Relaxed structures from a DFT study of Ge on Al's site at the Sb core of the 30° Shockley partial in AlSb (F-43m)

They can include metastable forms and reference structures, such as a clean host or a free molecule. Learned potentials proposed many of the starting structures, and made any amorphous part.

The defect in the dipole's cell (Al287GeSb288, charge +1), relaxed in r2SCAN:
576
Lattice="23.3494 -21.4254 1.0394 22.1577 21.4254 -0.9375 0 0 17.4789" pbc="T T T"
Sb 13.611 10.249 -0.397
Al 16.155 11.132 -0.261
Al 31.293 11.132 -0.33
Sb 18.734 6.689 -0.211
Sb 26.312 6.668 -0.178
Al 21.267 7.567 -0.175
Al 28.827 7.55 -0.237
Sb 21.232 10.24 -0.189
Sb 28.79 10.224 -0.241
Al 23.758 11.123 -0.184
Sb 16.183 13.812 -0.233
Al 18.722 14.699 -0.155
Al 26.274 14.686 -0.179
Al 18.818 4.021 -0.139
Al 26.39 3.995 -0.118
Sb 23.756 13.799 -0.145
Sb 18.791 17.375 -0.062
Sb 26.298 17.363 -0.093
Al 24.006 0.435 0.038
Al 21.328 18.283 -0.035
Sb 14.119 -0.495 0.112
Al 16.592 0.482 0.063
Al 14.134 -3.2 0.309
Al 29.272 -3.119 0.253
Sb 31.912 -7.561 0.422
Sb 34.465 -3.91 0.417
Al 11.682 -6.884 0.498
Al 34.444 -6.613 0.525
Sb 11.704 -4.247 0.5
Sb 9.132 -7.635 0.641
Al 6.642 -3.158 0.77
Al 37.026 -3.065 0.912
Sb 6.721 -0.463 0.941
Al 4.26 0.485 1.055
Sb 44.902 -0.462 1.168
Al 42.4 0.448 1.234
Sb 4.607 3.144 1.322
Sb 37.195 -0.406 1.368
Al 7.166 4.026 1.389
Sb 7.232 6.7 1.494
Al 37.579 4.077 1.617
Sb 37.62 6.739 1.656
Al 9.783 7.55 1.702
Sb 12.459 3.074 1.843
Sb 35.073 3.256 1.81
Al 32.587 7.613 1.805
Sb 32.567 10.275 1.831
Al 12.343 11.174 1.762
Sb 14.906 6.678 1.871
Sb 30.095 6.676 1.939
Sb 17.428 10.244 1.937
Sb 10.423 -0.664 1.962
Al 15.011 4.002 1.962
Al 30.162 3.999 2.005
Sb 22.531 6.675 2.018
Al 17.451 7.567 1.962
Al 25.054 7.558 2.008
Sb 25.016 10.232 1.997
Al 19.964 11.129 1.994
Al 27.535 11.115 1.953
Sb 19.977 13.805 2.033
Sb 27.525 13.789 1.988
Sb 32.741 -0.455 2.12
Sb 20.084 3.119 2.069
Sb 27.655 3.105 2.07
Al 22.61 4.003 2.082
Al 22.505 14.697 2.051
Sb 22.558 17.374 2.143
Al 25.08 18.281 2.119
Sb 25.303 -0.459 2.219
Ge 12.817 0.428 2.239
Al 27.816 0.433 2.181
Al 20.255 0.452 2.241
Sb 17.745 -0.454 2.288
Sb 20.401 -18.297 2.396
Al 22.918 -17.389 2.359
Sb 22.989 -14.713 2.442
Al 22.992 -6.689 2.447
Sb 22.931 -4.015 2.373
Al 17.89 -3.13 2.401
Al 25.453 -3.129 2.38
Al 17.971 -13.807 2.506
Al 25.514 -13.82 2.452
Sb 17.976 -11.135 2.532
Sb 25.544 -11.144 2.482
Al 28.075 -10.257 2.53
Al 20.492 -10.25 2.483
Sb 20.471 -7.576 2.464
Sb 28.071 -7.58 2.5
Al 15.422 -6.723 2.547
Sb 15.389 -4.042 2.494
Sb 30.565 -4.012 2.48
Al 33.092 -3.078 2.533
Al 30.605 -6.688 2.581
Al 10.416 -3.3 2.622
Al 35.056 0.717 2.62
Sb 33.166 -11.18 2.69
Al 12.935 -10.298 2.674
Sb 12.92 -7.631 2.709
Sb 35.716 -7.555 2.741
Al 7.878 -6.755 2.841
Sb 7.892 -4.082 2.905
Al 38.266 -6.7 2.981
Al 8.146 0.493 3.024
Sb 38.325 -4.022 3.071
Al 40.887 -3.143 3.171
Sb 3.082 -0.461 3.241
Al 0.587 0.46 3.302
Sb 41.153 -0.473 3.399
Al 38.655 0.399 3.504
Sb 8.493 3.106 3.565
Sb 38.803 3.1 3.751
Sb 11.08 6.61 3.91
Al 36.366 7.605 3.861
Al 11.065 3.906 3.97
Al 33.87 4.175 4.006
Sb 33.829 6.815 3.997
Al 13.612 7.558 4.034
Sb 13.612 10.25 3.972
Al 31.309 11.133 4.036
Al 28.836 7.564 4.129
Sb 28.797 10.237 4.127
Al 16.153 11.139 4.111
Sb 16.173 13.821 4.141
Sb 16.272 3.127 4.192
Sb 31.427 3.104 4.177
Al 18.813 4.012 4.239
Al 26.392 3.997 4.249
Sb 18.729 6.682 4.162
Sb 26.322 6.671 4.19
Al 21.263 7.565 4.196
Sb 21.233 10.239 4.18
Al 23.76 11.126 4.186
Sb 23.767 13.804 4.222
Al 18.714 14.7 4.22
Al 26.288 14.695 4.19
Al 31.522 0.408 4.33
Sb 23.879 3.109 4.276
Sb 18.772 17.376 4.32
Sb 26.341 17.377 4.271
Al 21.307 18.282 4.341
Sb 21.539 -0.453 4.416
Sb 29.02 -0.463 4.412
Al 24.046 0.439 4.396
Al 16.44 0.472 4.426
Sb 24.163 -18.288 4.539
Al 21.666 -3.125 4.55
Al 19.145 -17.399 4.598
Al 26.696 -17.381 4.554
Sb 26.776 -14.706 4.641
Al 21.728 -13.822 4.635
Sb 24.257 -7.579 4.642
Sb 19.155 -4.021 4.584
Sb 26.73 -4.023 4.588
Al 29.257 -3.124 4.63
Sb 13.898 -0.465 4.564
Sb 19.212 -14.719 4.674
Al 29.312 -13.817 4.71
Sb 21.748 -11.144 4.666
Sb 29.356 -11.137 4.728
Al 16.719 -10.26 4.73
Al 24.271 -10.254 4.663
Sb 16.699 -7.588 4.718
Al 19.211 -6.695 4.651
Al 26.787 -6.696 4.671
Al 14.092 -3.169 4.654
Sb 14.214 -11.163 4.827
Al 31.898 -10.251 4.849
Sb 31.916 -7.558 4.791
Sb 34.484 -3.907 4.781
Al 11.624 -6.709 4.876
Al 34.451 -6.612 4.891
Sb 11.586 -4.003 4.899
Sb 9.128 -7.621 5.012
Al 6.706 -3.155 5.138
Sb 6.974 -0.471 5.25
Al 35.117 0.716 5.235
Al 37.067 -3.099 5.26
Al 4.439 0.459 5.38
Sb 44.822 -0.461 5.563
Al 42.322 0.451 5.64
Sb 37.432 -0.474 5.717
Sb 4.634 3.13 5.682
Al 7.183 4.015 5.754
Sb 7.245 6.693 5.852
Al 37.606 4.079 5.956
Sb 37.628 6.741 6.025
Sb 35.117 3.233 6.135
Al 9.794 7.547 6.063
Al 12.343 11.177 6.131
Sb 12.402 3.06 6.225
Sb 14.902 6.671 6.246
Al 32.58 7.624 6.208
Sb 32.565 10.284 6.214
Al 14.952 3.993 6.341
Al 30.151 4.004 6.342
Sb 30.089 6.68 6.308
Al 17.445 7.565 6.333
Sb 17.428 10.242 6.304
Al 27.531 11.106 6.324
Sb 20.089 3.117 6.44
Sb 27.646 3.106 6.441
Sb 22.532 6.673 6.386
Al 25.054 7.554 6.374
Sb 25.013 10.227 6.366
Al 19.965 11.127 6.362
Sb 19.982 13.803 6.398
Sb 27.513 13.777 6.364
Al 22.51 14.697 6.415
Sb 32.961 -0.394 6.473
Al 22.612 4.001 6.452
Sb 22.567 17.374 6.501
Al 25.089 18.286 6.473
Sb 17.752 -0.456 6.59
Sb 25.271 -0.463 6.612
Al 20.26 0.449 6.572
Al 27.772 0.433 6.583
Al 22.905 -17.387 6.734
Sb 20.383 -18.295 6.771
Sb 22.983 -14.711 6.814
Al 25.508 -13.812 6.824
Sb 20.468 -7.574 6.842
Al 22.988 -6.69 6.822
Sb 15.378 -4.031 6.833
Sb 22.925 -4.016 6.751
Sb 30.59 -3.989 6.844
Al 17.882 -3.128 6.753
Al 25.447 -3.131 6.755
Al 12.623 0.447 6.807
Al 17.977 -13.804 6.874
Sb 17.977 -11.133 6.908
Sb 25.544 -11.136 6.852
Al 20.493 -10.248 6.857
Al 28.078 -10.248 6.902
Sb 28.081 -7.57 6.87
Al 15.423 -6.714 6.899
Al 30.617 -6.672 6.949
Al 33.123 -3.043 6.89
Al 12.934 -10.298 7.01
Sb 12.923 -7.634 7.005
Sb 33.169 -11.183 7.055
Sb 35.712 -7.553 7.114
Al 7.864 -6.772 7.221
Al 10.363 -3.282 7.201
Sb 7.857 -4.109 7.313
Al 38.259 -6.694 7.363
Sb 38.306 -4.014 7.469
Sb 3.124 -0.454 7.533
Al 40.866 -3.132 7.554
Al 0.624 0.461 7.618
Al 7.988 0.496 7.566
Sb 10.349 -0.664 7.815
Sb 41.059 -0.456 7.822
Al 38.553 0.474 7.965
Sb 8.457 3.12 7.957
Sb 38.786 3.149 8.137
Al 36.362 7.612 8.228
Al 11.046 3.937 8.33
Al 33.869 4.053 8.349
Sb 11.065 6.632 8.291
Sb 13.612 10.255 8.341
Sb 33.853 6.726 8.354
Al 13.605 7.564 8.402
Al 31.293 11.133 8.409
Sb 16.28 3.12 8.548
Sb 31.392 3.131 8.535
Sb 18.734 6.688 8.53
Al 28.827 7.55 8.502
Sb 28.789 10.222 8.499
Al 16.156 11.136 8.479
Sb 16.184 13.815 8.506
Al 31.607 0.469 8.617
Sb 23.873 3.105 8.65
Al 18.807 4.019 8.602
Al 26.389 3.994 8.622
Sb 26.311 6.667 8.562
Al 21.265 7.567 8.565
Sb 21.231 10.239 8.55
Al 23.757 11.123 8.556
Sb 23.754 13.798 8.594
Al 18.723 14.7 8.585
Al 26.271 14.686 8.561
Sb 26.295 17.362 8.645
Sb 29.098 -0.453 8.746
Sb 18.791 17.376 8.677
Al 21.329 18.284 8.704
Sb 21.484 -0.452 8.795
Al 23.999 0.434 8.778
Al 16.568 0.464 8.782
Sb 24.172 -18.288 8.899
Al 26.705 -17.383 8.911
Al 21.646 -3.123 8.92
Sb 14.114 -0.49 8.851
Al 19.144 -17.392 8.977
Sb 19.211 -14.714 9.048
Sb 26.781 -14.708 9.001
Al 21.728 -13.819 9.008
Sb 21.752 -11.142 9.037
Al 24.275 -10.251 9.035
Sb 24.264 -7.576 9.012
Al 19.194 -6.689 9.022
Al 26.793 -6.689 9.039
Sb 19.131 -4.013 8.954
Sb 26.741 -4.015 8.956
Al 14.134 -3.173 9.033
Al 29.271 -3.119 8.993
Al 29.321 -13.828 9.073
Sb 29.358 -11.145 9.096
Al 16.705 -10.255 9.099
Sb 16.678 -7.578 9.089
Sb 14.19 -11.141 9.196
Al 31.898 -10.256 9.216
Sb 31.912 -7.561 9.16
Al 11.68 -6.876 9.238
Sb 11.708 -4.243 9.246
Sb 34.466 -3.909 9.156
Al 34.444 -6.612 9.264
Sb 9.132 -7.636 9.381
Al 6.636 -3.152 9.513
Al 37.027 -3.065 9.651
Sb 6.69 -0.458 9.677
Al 4.242 0.489 9.789
Sb 44.901 -0.461 9.908
Al 42.4 0.448 9.973
Sb 37.197 -0.406 10.108
Sb 4.604 3.145 10.061
Al 7.167 4.02 10.134
Sb 7.234 6.697 10.235
Al 37.579 4.077 10.357
Sb 37.619 6.74 10.396
Al 9.784 7.556 10.441
Sb 35.073 3.256 10.55
Al 32.587 7.613 10.544
Al 12.343 11.177 10.501
Sb 12.441 3.078 10.56
Sb 14.913 6.689 10.608
Sb 32.566 10.275 10.57
Sb 10.431 -0.671 10.738
Al 14.968 4.015 10.692
Al 30.161 3.998 10.744
Sb 30.094 6.675 10.678
Al 17.452 7.575 10.701
Al 25.051 7.555 10.747
Sb 25.013 10.228 10.736
Sb 17.431 10.25 10.676
Al 19.966 11.132 10.733
Al 27.531 11.109 10.692
Sb 27.519 13.782 10.727
Sb 20.078 3.117 10.808
Sb 27.654 3.104 10.81
Al 22.603 4.001 10.822
Sb 22.528 6.672 10.758
Sb 19.978 13.808 10.772
Al 22.506 14.698 10.79
Sb 32.742 -0.455 10.859
Al 27.811 0.432 10.921
Sb 22.558 17.375 10.883
Al 25.079 18.281 10.857
Sb 25.297 -0.459 10.959
Sb 17.726 -0.448 11.026
Al 20.236 0.45 10.98
Al 12.813 0.451 10.976
Sb 20.4 -18.297 11.136
Al 22.917 -17.388 11.099
Sb 22.926 -4.013 11.113
Al 17.876 -3.121 11.139
Al 25.45 -3.129 11.12
Sb 22.99 -14.713 11.181
Al 17.97 -13.804 11.246
Al 25.515 -13.82 11.192
Sb 25.544 -11.144 11.222
Al 20.491 -10.247 11.223
Sb 20.467 -7.573 11.204
Sb 28.072 -7.581 11.24
Al 22.988 -6.687 11.187
Sb 15.375 -4.031 11.231
Sb 30.566 -4.013 11.22
Sb 17.974 -11.131 11.273
Al 28.076 -10.257 11.27
Al 15.417 -6.709 11.286
Al 30.606 -6.69 11.321
Al 33.092 -3.078 11.272
Sb 33.165 -11.176 11.43
Al 12.934 -10.295 11.413
Sb 12.919 -7.63 11.447
Al 10.392 -3.288 11.355
Al 35.057 0.717 11.359
Sb 35.717 -7.553 11.481
Al 7.87 -6.762 11.579
Sb 7.881 -4.096 11.643
Al 38.267 -6.698 11.721
Al 8.158 0.461 11.741
Sb 38.326 -4.02 11.811
Al 40.889 -3.142 11.911
Sb 3.078 -0.461 11.981
Al 0.585 0.46 12.043
Sb 41.155 -0.473 12.14
Al 38.657 0.399 12.244
Sb 8.496 3.086 12.299
Sb 38.804 3.1 12.491
Al 36.366 7.606 12.601
Al 11.067 3.922 12.667
Al 33.87 4.175 12.746
Sb 11.075 6.621 12.654
Sb 33.828 6.815 12.736
Sb 13.612 10.253 12.712
Al 13.61 7.561 12.767
Al 16.153 11.141 12.85
Al 31.308 11.131 12.775
Sb 16.258 3.118 12.915
Sb 31.427 3.104 12.916
Sb 18.727 6.68 12.9
Sb 26.32 6.669 12.929
Al 21.26 7.563 12.935
Al 28.835 7.562 12.868
Sb 21.232 10.238 12.919
Sb 28.796 10.235 12.866
Al 23.758 11.125 12.925
Sb 16.174 13.823 12.881
Al 26.286 14.693 12.928
Sb 23.876 3.108 13.014
Al 18.797 4.008 12.974
Al 26.39 3.995 12.988
Sb 23.765 13.802 12.962
Al 18.715 14.702 12.96
Sb 26.338 17.374 13.01
Sb 29.019 -0.463 13.15
Al 24.036 0.438 13.136
Al 31.521 0.407 13.069
Sb 18.773 17.377 13.061
Al 21.308 18.282 13.082
Sb 21.527 -0.452 13.157
Al 16.41 0.458 13.179
Sb 24.162 -18.288 13.278
Al 19.145 -17.399 13.337
Al 26.695 -17.381 13.292
Sb 19.147 -4.016 13.322
Sb 26.729 -4.023 13.327
Al 21.66 -3.123 13.29
Sb 13.883 -0.473 13.289
Sb 19.212 -14.719 13.413
Sb 26.777 -14.706 13.381
Al 21.728 -13.822 13.374
Al 29.314 -13.819 13.448
Sb 21.748 -11.144 13.404
Al 24.271 -10.254 13.402
Sb 24.257 -7.579 13.381
Al 19.207 -6.69 13.391
Al 26.786 -6.696 13.41
Al 14.094 -3.144 13.404
Al 29.257 -3.125 13.369
Sb 29.357 -11.138 13.469
Al 16.716 -10.253 13.47
Sb 16.693 -7.579 13.458
Sb 31.917 -7.559 13.532
Sb 34.485 -3.908 13.521
Sb 14.213 -11.162 13.566
Al 31.899 -10.253 13.591
Al 11.622 -6.706 13.613
Al 34.451 -6.612 13.631
Sb 11.589 -4.005 13.623
Sb 9.127 -7.623 13.748
Al 6.703 -3.16 13.872
Al 37.068 -3.099 14
Sb 6.974 -0.476 13.979
Al 35.117 0.716 13.974
Al 4.442 0.456 14.117
Sb 44.825 -0.461 14.307
Al 42.325 0.45 14.382
Sb 4.634 3.128 14.419
Sb 37.433 -0.474 14.456
Al 7.184 4.01 14.474
Sb 7.245 6.689 14.592
Al 37.606 4.079 14.696
Sb 37.628 6.741 14.765
Al 9.792 7.543 14.805
Sb 12.403 3.06 14.942
Sb 35.117 3.233 14.874
Al 32.58 7.624 14.947
Al 12.343 11.175 14.871
Sb 14.902 6.672 14.98
Sb 30.089 6.68 15.048
Sb 17.428 10.242 15.043
Sb 32.565 10.284 14.954
Al 14.951 3.994 15.063
Al 30.15 4.004 15.082
Sb 22.531 6.672 15.125
Al 17.445 7.565 15.069
Al 25.054 7.554 15.113
Sb 25.013 10.227 15.105
Al 19.965 11.127 15.101
Al 27.531 11.106 15.063
Sb 19.982 13.803 15.138
Sb 27.514 13.777 15.102
Sb 32.962 -0.394 15.212
Sb 20.086 3.117 15.173
Sb 27.646 3.105 15.179
Al 22.61 4.001 15.189
Al 22.51 14.697 15.155
Sb 22.569 17.374 15.242
Al 25.091 18.285 15.212
Sb 17.744 -0.454 15.337
Sb 25.27 -0.463 15.348
Al 20.255 0.449 15.319
Al 27.772 0.433 15.321
Sb 20.384 -18.295 15.51
Al 22.906 -17.388 15.473
Sb 22.925 -4.016 15.488
Al 17.882 -3.127 15.497
Al 25.446 -3.131 15.493
Al 12.649 0.448 15.512
Sb 22.984 -14.712 15.553
Al 17.977 -13.804 15.612
Al 25.509 -13.812 15.563
Sb 17.977 -11.132 15.645
Sb 25.544 -11.136 15.591
Al 20.493 -10.248 15.595
Al 28.078 -10.248 15.641
Sb 20.467 -7.574 15.579
Sb 28.081 -7.57 15.608
Al 15.421 -6.711 15.646
Al 22.988 -6.69 15.56
Sb 15.377 -4.028 15.576
Sb 30.59 -3.99 15.583
Al 33.123 -3.043 15.629
Al 12.934 -10.299 15.749
Sb 12.922 -7.634 15.742
Al 30.617 -6.672 15.689
Sb 33.169 -11.186 15.801
Sb 35.712 -7.554 15.855
Al 10.37 -3.291 15.921
Al 7.866 -6.774 15.957
Sb 7.861 -4.109 16.048
Al 38.259 -6.695 16.103
Sb 38.306 -4.015 16.209
Al 40.866 -3.133 16.294
Sb 3.137 -0.455 16.278
Al 7.995 0.489 16.29
Al 0.633 0.459 16.362
Sb 10.371 -0.661 16.519
Sb 41.059 -0.456 16.563
Al 38.552 0.474 16.705
Sb 8.447 3.114 16.689
Sb 38.786 3.148 16.876
Al 11.033 3.911 17.038
Sb 11.069 6.614 17.04
Al 36.363 7.611 16.967
Al 33.869 4.053 17.088
Sb 33.853 6.725 17.094
Al 13.607 7.556 17.138
Sb 16.286 3.126 17.277
Sb 31.392 3.132 17.274
Al 31.608 0.469 17.355
Sb 23.874 3.106 17.387
Sb 21.492 -0.453 17.534
Sb 29.099 -0.453 17.484
Sb 24.175 -18.289 17.639
Al 26.708 -17.385 17.648
Al 19.145 -17.393 17.716
Sb 26.781 -14.71 17.741
Al 21.728 -13.82 17.746
Sb 24.264 -7.576 17.75
Sb 19.136 -4.016 17.692
Sb 26.741 -4.015 17.694
Al 21.652 -3.124 17.66
Sb 19.211 -14.715 17.786
Al 29.319 -13.828 17.809
Sb 21.752 -11.143 17.775
Sb 29.357 -11.145 17.835
Al 16.707 -10.26 17.838
Al 24.275 -10.252 17.774
Sb 16.681 -7.584 17.828
Al 19.197 -6.692 17.762
Al 26.793 -6.689 17.778
Sb 14.191 -11.142 17.935
Al 31.896 -10.255 17.957
